An O atom (bonded to 2 Ga and 2 Zn; to 2 Ga and 1 Zn without the defect; 2.56 Å from the defect) at an O vacancy holding one H (charge +1; as H on metal; the missing O was bonded to 1 In and 2 Ga; nearest metals Ga at 1.8 Å, Ga at 2.0 Å, In at 2.5 Å, In at 3.2 Å and Zn at 3.2 Å) in amorphous InGaZnO4 generated with a cooling rate of 270 K/ps was studied in HSE06 on r2SCAN geometries (remark: such values missed their lab check; a learned potential made the glass; includes a lasting rearrangement of the glass), where its ¹⁷O quadrupole coupling constant (C_Q) equals 4.13 MHz.